Computed values

1. alpha-triniobium octabromide: r²SCAN+rVV10 Bader volume averaged over Nb sites 14.3 Å^3, Bader volume averaged over Br sites 30.1 Å^3
2. Hf3Rh4Zn (P4/mmm, tetragonal): DFT (r2SCAN) Bader volume averaged over Hf sites 12.7 Å^3, Bader volume averaged over Rh sites 19.8 Å^3, Bader volume averaged over Zn sites 12.8 Å^3
3. TlWH2Cl8 (P-1, triclinic): r²SCAN+U+rVV10 Bader volume averaged over Tl sites 30.8 Å^3, Bader volume averaged over W sites 11.6 Å^3, Bader volume averaged over H sites 3.4 Å^3, Bader volume averaged over Cl sites 28.3 Å^3
4. CdPb2O2At2 (C2/m): r²SCAN+rVV10 Bader volume averaged over Cd sites 17.4 Å^3, Bader volume averaged over Pb sites 25.2 Å^3, Bader volume averaged over O sites 14.3 Å^3, Bader volume averaged over At sites 44.4 Å^3
5. Pd3GaSn2 (Cmcm, orthorhombic): DFT (r2SCAN) Bader volume averaged over Pd sites 19.4 Å^3, Bader volume averaged over Ga sites 14.2 Å^3, Bader volume averaged over Sn sites 20.2 Å^3
6. C15H17NO2S (P21): r²SCAN+rVV10 Bader volume averaged over C sites 10.6 Å^3, Bader volume averaged over H sites 6.4 Å^3, Bader volume averaged over O sites 18.2 Å^3, Bader volume averaged over N sites 14.2 Å^3, Bader volume averaged over S sites 5.5 Å^3
7. ScTi2Ni2 (P4/mbm, tetragonal): DFT (r2SCAN) Bader volume averaged over Sc sites 12.7 Å^3, Bader volume averaged over Ti sites 11.8 Å^3, Bader volume averaged over Ni sites 19.9 Å^3
8. LiTh2(PO4)3 (Cc, monoclinic): DFT (r2SCAN) Bader volume averaged over Li sites 4.0 Å^3, Bader volume averaged over Th sites 16.8 Å^3, Bader volume averaged over P sites 2.8 Å^3, Bader volume averaged over O sites 15.4 Å^3
9. Ca2Mg3Au2Al (Cm, monoclinic): DFT (r2SCAN) Bader volume averaged over Ca sites 15.5 Å^3, Bader volume averaged over Mg sites 12.7 Å^3, Bader volume averaged over Au sites 45.6 Å^3, Bader volume averaged over Al sites 22.8 Å^3
10. Y2CuIn (Fm-3m, cubic): DFT (r2SCAN) Bader volume averaged over Y sites 17.6 Å^3, Bader volume averaged over Cu sites 25.8 Å^3, Bader volume averaged over In sites 35.4 Å^3
11. Li2SrP2O7 (R32, rhombohedral): DFT (r2SCAN) Bader volume averaged over Li sites 3.4 Å^3, Bader volume averaged over Sr sites 17.8 Å^3, Bader volume averaged over P sites 2.8 Å^3, Bader volume averaged over O sites 18.5 Å^3
12. AgInSn (P1, triclinic): DFT (r2SCAN) Bader volume averaged over Ag sites 21.1 Å^3, Bader volume averaged over In sites 24.3 Å^3, Bader volume averaged over Sn sites 26.9 Å^3